low-cristobalite SiO₂(101) (single-silanol coverage: 4.9 nm⁻²), loss peak (mostly the antisymmetric Si-O stretch of O bonded to two Si) in the infrared difference spectrum (after less before, reacting groups only, field normal to the surface, 20 cm-1 line width) of the step O-SiMe3* + [AlMe2(OiPr)]2 → O-Al2Me3(OiPr)2* + SiMe4 (earlier: SiMe3(NMe2) binds at O-H and loses NMe2 as HNMe2), in-plane cell area of 1.6 nm²
functional: r2SCAN+rVV10
remark: such values missed their lab check in r2SCAN+rVV10; the product may have lower forms
vibrational frequency in the harmonic approximation: 1085 cm⁻¹